According to r²SCAN, from the Fermi surface, Y2InSn3 (space group Amm2) has a mean plasma frequency of 4.58 eV.